Calculated properties

HSE06 on r2SCAN geometries predicts that an O atom (bonded to 1 In, 1 Ga and 2 Zn; 3.12 Å from the defect) at interstitial H (charge +1; as a hydroxyl; nearest metals Ga at 2.4 Å, Zn at 2.5 Å, Ga at 2.7 Å, Ga at 3.4 Å and Zn at 3.5 Å) in reduced-density amorphous InGaZnO4 (ρ = 5.24 g cm⁻³) (remark: such values missed their lab check; a learned potential made the glass; the sign means little, as η is near 1) has a quadrupole coupling C_Q of ¹⁷O of -1.67 MHz.